When a freestanding HfO₂ membrane with (101) faces and 5 cation layers, derived from the monoclinic P21/c polymorph (without adsorbed species) is calculated with HSE06 on r²SCAN+rVV10 geometries (remark: not checked against measurements; the k-mesh can miss a band edge), the ionisation energy (face with the higher vacuum level) is 8.04 eV, the ionisation energy (face with the lower vacuum level) is 7.29 eV, the electron affinity (face with the higher vacuum level) is 2.41 eV, the electron affinity (face with the lower vacuum level) is 1.66 eV and the calculated band gap (counting any surface states) is 5.6 eV.
We ran r2SCAN on an interstitial N2 molecule in amorphous In-Ga-Zn oxide (In:Ga:Zn = 1:4:1) (at a site beside a void where it rests at charge 0 as an N2 molecule, with N bonded to no metal, and N bonded to no metal, Fermi level at the conduction band minimum, against N2 gas) (remark: a learned potential made the glass; not checked against measurements; without dispersion; one site in one model) and found that its formation energy (charge 0) is 0.75 eV.
When the process H₂O₂ + GeH₂(SiH₃)₂ → GeH₂(OOH)(SiH₃) + SiH₄ in the aqueous phase (1 mol dm⁻³ in pure water, undissociated forms, no explicit solvent) is calculated with DLPNO-CCSD(T)/CBS//B3LYP-D4 plus ωB97M-V/SMD solvation (remark: checked against only a few measurements), the Gibbs energy of reaction at 25 °C is 7.7 kJ/mol.
When one additional F atom incorporated in an amorphous TiSi matrix (in one cell, at the highest saddle of the easiest endless path, with nearby atoms Si 1.93, Ti 2.13, Ti 2.37, Ti 2.54 Å away, without zero-point energy) is calculated with r2SCAN (remark: not checked against measurements; for H in metallic glasses such barriers are mostly above the measured ones; a learned potential made the glass), the activation energy of permeation (per atom, from F2 gas) is -1.30 eV.